First-principles data

| compound | symmetry | system | method | remark | result |
|---|---|---|---|---|---|
| boundary diffusion of In in hcp Ru along the (11-22)[1-100] symmetric tilt boundary | - | - | RPBE | the same calculation in r2SCAN missed its lab check | activation enthalpy of diffusion in the [1-100] direction, including any defect formation enthalpy 3.81 eV; activation enthalpy of diffusion in the [11-2-3] direction, including any defect formation enthalpy 3.41 eV; change in diffusion activation energy from bulk to boundary (direction of lowest activation energy) -1.03 eV; E_a,gb(min) − E_a,bulk + ΔE_seg -1.59 eV |
| TiN(001)/m-HfO2(010)/TiN(001) stack with 7.5 extra O atoms per nm² | - | O atom (bonded to 2 Ti at 1.92 to 1.94 Å and 1 Hf at 2.10 Å; bonded to the added Ti; 2.0 Å into the monoclinic HfO2(010) from the electrode's outer plane) at Ti on Hf's site (2.9 Å into the monoclinic HfO2(010) from the electrode's outer plane) in a stack | PBEsol ΔSCF on r2SCAN geometries | atoms' shifts narrowly missed their lab check; one small model of the interface | O 1s core-level shift relative to the same atom in the defect-free structure 0.05 eV; initial-state component of the O 1s CLS vs. the same atom in the defect-free cell 0.25 eV; final-state component of the O 1s CLS vs. the same atom in the defect-free cell -0.20 eV |
| zinc-blende ZnS | F-43m | S-site vacancy, charge 0, atom: Zn with 3 S at 2.39 to 2.45 Å and 2 Zn at 2.89 Å, 1.8 Å from the defect | PBEsol ΔSCF on r2SCAN geometries | such values missed their lab check, which had only other elements | Zn 2p XPS chemical shift relative to the defect-free host -0.01 eV |
| Si(100)-(2×1) with one NH2 and one H per dimer, all NH2 on the same side of the dimer row | - | reaction N-H* + HfCl4 → N-HfCl3* + HCl (first ligand exchange), lateral cell area of 1.18 nm² | HSE06-D3(BJ)//r2SCAN+rVV10 | r2SCAN+rVV10 missed its lab check on barriers; a higher saddle may lie on the way; the path ends above the lowest product, and the step's own rise may be far lower | energetic span δE, max(E_j − E_i) with state j after state i, desorption included 2.27 eV |
| gas-phase dissociation TaMeCl4 → TaMeCl3 + Cl | - | - | CCSD(T)//ωB97X-D3(BJ) | not checked against measurements | bond cleavage energy at 0 K 3.84 eV |
| α-AlF3(01-12) + 1 AlF3 | - | reaction Al(dmae)3* → Al(dmae)3(g) (dmae = 2-dimethylaminoethoxide) at the added Al atom (originally bonded to 5 F), A = 1.92 nm² per surface cell | HSE06-D3(BJ)//r2SCAN+rVV10 | not checked against measurements | ΔE_des of the etch product 4.68 eV |
| 4H-carborundum | - | Ag-for-Si substitution, 4H polytype, charge -1, spin 1, on the hexagonal site of Si, about C3v symmetry, nucleus: C with 4 Si at 1.88 to 1.89 Å, 2.91 Å from the atom with the most spin, mean of 3 alike | DD-PBE0 on HSE06 geometries | - | isotropic HFCC for ¹³C 3.47 MHz; ¹³C anisotropic hyperfine parameter b (A∥ = a + 2b) 1.12 MHz; integrated spin magnetization in the atom's Voronoi volume 0.019 electrons |
| the transition state of the gas-phase ligand exchange SiCl(CH3)3 + GeH4 → SiHCl(CH3)2 + GeH3CH3 | - | singlet path | ωB97X-D3(BJ) | - | interatomic distance R(Ge-C) of the incipient bond 2.18 Å; Mayer bond order of the forming Ge-C bond 0.53 |
| bare Mo(110) | - | band of the N-N stretch of NH2 bonded to Mo and N (mixed with the skeletal bend at Mo bonded to 10 Mo and N; one mode per cell) at the reacting site after the step N2H4 → NHNH2* + H* (N2H4 dissociates at a bond to H), 1.1 nm² cell | DFT (PBEsol) | not checked against measurements; the product may have lower forms | out-of-plane IR intensity per cell 6.5 km/mol |
| adsorbate-free Pd(111) | - | F atom (bonded to 3 Pd of the surface; one of 2 alike) of reacted F2 (split into 2 × F (on Pd)), adsorbate coverage of 0.95 per nm² | r2SCAN+rVV10 | other products may be lower | shortest F–Pd_surf bond distance 2.21 Å; d_max(F–Pd_surf) 2.24 Å; z coordinate relative to the highest non-hydrogen atom of the slab without adsorbate 1.5 Å |
| SiO2(101) (α-cristobalite, 4.9 single silanols/nm²) | - | band of the Hf-O stretch of OH bonded to Hf (mixed with the bend of OH bonded to Hf; the 2nd highest in wavenumber of 3 such; one mode per cell) at the reacting site before the step Hf-O-H* + GaMe3 → Hf-O-GaMe2* + CH4 (earlier: HfCl4 binds at O-H and loses Cl as HCl, then H2O replaces the grafted group's Cl with OH, releasing HCl (three times)), A_cell = 1.6 nm² | r2SCAN+rVV10 | not checked against measurements; less sure, as it couples to atoms that were held | out-of-plane IR intensity per cell 1.0 km/mol |
| alpha-Al2O3 | R-3c | Cu on Al's site, neutral, 2 unpaired electrons | PBEsol (partly with r2SCAN force constants) + T-matrix | not checked against measurements; leaves out scattering by the defect's spin or reorientation | lowest resonance frequency in phonon scattering from the phase shifts, including broad resonances 8.7 THz |
| wurtzite zinc monoxide | - | Ba-for-Zn substitution, charge-neutral | PBEsol (partly with r2SCAN force constants) + T-matrix | not checked against measurements | lowest resonance frequency in phonon scattering from the phase shifts, including broad resonances 1.6 THz |
| monoclinic hafnium(IV) oxide | P21/c | defect pair of an In-for-Hf substitution and a C-for-O substitution, charge 0, spin 1/2, on the O site with 3 Hf at a mean 2.08 Å, about C1 symmetry, nucleus: O with 3 Hf at 2.05 to 2.10 Å, 2.82 Å from the atom with the most spin | r2SCAN on HSE06 geometries | - | C_Q(¹⁷O) -0.72 MHz; integrated spin magnetization in the atom's Voronoi volume 0.022 electrons |
| wurtzite aluminium nitride | P63mc | defect pair of a Mg-for-Al substitution and a C-for-N substitution, charge -1, spin 1/2, about C3v symmetry, nucleus: Al with 4 N at 1.88 to 1.90 Å, 4.25 Å from the atom with the most spin, mean of 6 alike | hybrid DFT (HSE06) | - | quadrupole coupling constant C_Q(²⁷Al) 1.84 MHz; asymmetry parameter of the electric-field-gradient (EFG) tensor 0.63; integrated spin magnetization in the atom's Voronoi volume 0.002 electrons; p-orbital spin population in the atom's PAW sphere 0.001 electrons |
| amorphous In-Zn oxide (In:Zn = 1:3) | - | Zn atom (with a share of the trapped electrons; neighbours O at 1.98, 1.98 and 2.00 Å; nearest metal In at 2.82 Å; 3.89 Å from the defect) at interstitial H (charge -1; as a hydroxyl; nearest metals Zn at 2.4 Å, Zn at 2.7 Å, Zn at 2.7 Å, In at 2.8 Å and In at 2.9 Å) | HSE06 on r2SCAN geometries | such values missed their lab check; a learned potential made the glass; it may ionize in a larger cell; metals trap two of the electrons, and in HSE06 such forms are almost never as stable as charge +1; includes a lasting rearrangement of the glass | zinc-67 quadrupolar coupling C_Q 18.8 MHz; EFG tensor asymmetry 0.75 |
| c-diindium trioxide | - | Te-for-O substitution, total magnetization (μB): 0 for q = +2, 1 for q = +1 | HISS | one charge is never the lowest (negative U) | ΔQ (+2/+1) 3.57 amu^½ Å; largest atom displacement on changing charge state, +2/+1 0.22 Å |
| bare Ge(100), with buckled dimers (p(2×2)) | - | Cl atom (in Cl5Si2; bonded to Si; Cl-Si 2.08 Å) of reacted Si2Cl6 (split into Cl5Si2 (on Ge) and Cl (on Ge)), coverage 0.78 per nm² | r2SCAN on r2SCAN+rVV10 geometries | other products may be lower | ground-state partial charge on Cl from Bader analysis -0.73 e; Q_Bader of Cl (final state, incl. core-hole charge) -0.03 e; increase in the adsorbate's Bader electron population with the core hole (an overestimate of the charge transfer) 0.21 |
| encounter complex for gas-phase conversion of RuF5 and SiCl4 into RuClF4 and SiCl3F by ligand exchange | - | quartet state | PBE0-D3(BJ)//ωB97X-D3(BJ) | not checked against measurements | enthalpy relative to the separated reactants at 298 K -61.8 kJ mol⁻¹ |
| cubic indium monophosphide | F-43m | K-for-In substitution, q = -2, K displaced from the lattice site after relaxation | DFT (r2SCAN) | - | length of each of the 3 shortest K–P contacts, counting neighbors of K and of its unrelaxed position 2.95 Å; k_stretch(K–P) for the 3 nearest P neighbouring K or its starting site 2.8 eV/Å²; d(K–P) for the 4th closest P atom among the neighbours of K and of its initial site 3.00 Å; longitudinal spring constant between potassium and its 4th nearest phosphorus atom among the neighbors of its relaxed and initial positions 2.7 eV/Å² |
| hydroxylated MgO(111), bridging OH density 13.1/nm² | - | band of the O-H stretch of hydrogen-bonded OH bonded to three Mg (the higher in wavenumber of 2 such; one mode per cell) at the reacting site after the step O-H* + Hf(NMe2)4 → O-Hf(NMe2)3* + HNMe2, A_cell = 0.9 nm² | DFT (PBEsol) | not checked against measurements; the product may have lower forms | out-of-plane IR intensity per cell 110 km/mol |
| Cu (copper) | Fm-3m | Co-Cl complex formed by replacing two Cu atoms with one Co and one Cl, 108 atoms in the defect-free supercell | RPBE on rescaled r2SCAN geometries | not checked against measurements; only an order of magnitude, with no vibrational entropy | log₁₀ K_eq for the pairing reaction X + Y ⇌ XY at 100 °C (dilute limit, concentrations normalized per host atom) 2.0; log₁₀ K_eq for the pairing reaction X + Y ⇌ XY at 400 °C (dilute limit, concentrations normalized per host atom) 1.8 |
| H2O(ad) on a Rh(111) slab preloaded with 1.9 C5H4Et groups per nm² | - | lateral cell area: 1.57 nm² | optB88-vdW//rev-vdW-DF2 | the same calculation in rev-vdW-DF2 missed its lab check on clean surfaces; the clean surface's cell may differ in width; it binds differently on the clean surface | ΔE_ads relative to the clean surface (positive = weaker adsorption) 0.02 eV |
| argutite (germanium(IV) oxide) | - | As-for-Ge substitution, charge 0, spin 1/2, about D2h symmetry, nucleus: Ge with 6 O at 1.86 to 1.91 Å, 3.45 Å from the atom with the most spin, mean of 4 alike | hybrid DFT (HSE06) | this charge is never the stable one; the isotropic part lacks core polarization | isotropic ⁷³Ge hyperfine constant -16.7 MHz; anisotropic ⁷³Ge hyperfine coupling constant b (A∥ = a + 2b) -0.26 MHz |
| NiSi(010) (Pnma, b < a and b < c) with 28.3 F atoms per nm² adsorbed on the clean surface | - | A = 1.13 nm² per surface cell | r2SCAN+rVV10 | a rebuilt layer, which a real surface needn't reach; from a provisional projection; the starting surface has a lower form | ⟨ICOHP⟩ of F–Si bonds, added F bound to 1 Si -8.99 eV; mean BO(F–Si) by ICOBI, added F bonded to 1 Si 0.68 |
| hydroxylated hexagonal La2O3(0001), with 10.0 OH per nm² | - | surface O atom (bonded to 3 La, and to Hf of the adsorbate; 0.3 Å below the adsorbate-free surface's top heavy atom) beside the adsorbed product of the step O-H* + O-Hf(C5H5)(NMe2)2* → (O)2Hf(C5H5)(NMe2)* + HNMe2 (earlier: HfCp(NMe2)3 binds at O-H and loses NMe2 as HNMe2), coverage 0.83 per nm² | r2SCAN ΔSCF on r2SCAN+rVV10 geometries | its lab check passed, but had no case like this; one of several forms of this termination; the surface is metastable, as it has a lower form; the substrate's O line converged slowly; the product may have lower forms | initial-state part of BE(O 1s) − BE(substrate O 1s) 0.75 eV |
| In-Ga-Zn oxide (amorphous, 10:1:1 metal atomic ratio) | - | In atom (bonded to 5 O; 3.97 Å from the defect) at interstitial H (charge -1; as H on metal; nearest metals In at 1.9 Å, In at 2.2 Å, Ga at 2.9 Å, Zn at 2.9 Å and In at 3.1 Å) | LAK on r2SCAN geometries | such values missed their lab check, which had only other elements; a learned potential made the glass; usually not the lowest form at this charge | ¹¹⁵In quadrupole coupling C_Q (eQV_zz/h) -200 MHz |
| added Y atom in a-SiBCN (8% H) | - | net charge +1, mean of the cells | DFT (r2SCAN) | the glass is a bond-switching model | Bader charge of Y at the transition state of migration 2.13 e; net spin moment at the migration saddle point 0.0 μ_B; nearest-neighbor distance of Y at the transition state of migration 2.15 Å; deformation energy of the glass at the diffusion transition state 4.61 eV |
| amorphous SnO2 with an O vacancy | - | mean value over the sites | HSE06 (relaxed in HSE06) + transition-state theory with r2SCAN prefactors | a learned potential made the glass; not checked against measurements; leaves out hops that are too fast for the theory, which lowers the mean | log10 vacancy hopping rate [s⁻¹], lowest-E_a jump, charge +2, 100 °C 2.0; log10 vacancy hopping rate [s⁻¹], lowest-E_a jump, charge +2, 250 °C 5.2; log10 vacancy hopping rate [s⁻¹], lowest-E_a jump, charge +2, 400 °C 6.9 |
| HCl-modified GaN(0001) (5.7 HCl adsorbed per nm², top Ga initially 75% OH-capped and 25% H2O-capped) | - | A = 1.05 nm² per surface cell | RPBE//r2SCAN+rVV10 | a rebuilt layer, which a real surface needn't reach; the polar slab has an unscreened field; the starting surface has a lower form | vacuum level shift relative to the unmodified surface, referenced to the electrostatic potential deep in the slab 1.38 eV |
| zinc-blende gallium monoarsenide | F-43m | defect pair of a N-for-As substitution and a Be-for-Ga substitution, charge -1, atom: Be with 1 N at 1.77 Å and 3 As at 2.43 to 2.44 Å, part of the defect | PBEsol ΔSCF on r2SCAN geometries | such values missed their lab check, which had only other elements; one k-point can split like atoms by about 0.3 eV; less sure, as charge may have moved towards the hole | Be 1s core-level shift with respect to Be_Ga in the -1 charge state 0.76 eV |
| CF2O* dissociation to CF2* + O* at the (111) surface of platinum | - | - | harmonic transition-state theory on RPBE//rev-vdW-DF2 | - | log10(k_rev/s⁻¹) at 300 °C, per site at unit coverages 5.8; log10 of the reactive sticking probability at 300 °C -22.2 |